First-principles data

BiCrS2Br2 in Pmm2, no. 25 by vdW-DF2 -> density of electronic states g(E) within roughly 0.2 eV on either side of the Fermi level 0.225 states/eV per atom, near-EF spin polarization 99.80 %, maximum local spin moment 3.165 Bohr magnetons
Pt3TeSe5 in P3m1, no. 156, +0.8% biaxial strain parallel to (0001) by DFT (LDA) (remark: doubtful) -> density of electronic states g(E) within roughly 0.2 eV on either side of the Fermi level 0.356 states/eV per atom
omega-phase titanium by DFT-PBEsol -> density of electronic states g(E) within roughly 0.2 eV on either side of the Fermi level 0.975 states/eV per atom
LaNiBN in P4/nmm, -1.5% biaxial strain in the (100) plane by DFT (r2SCAN) -> density of electronic states g(E) within roughly 0.2 eV on either side of the Fermi level 0.422 states/eV per atom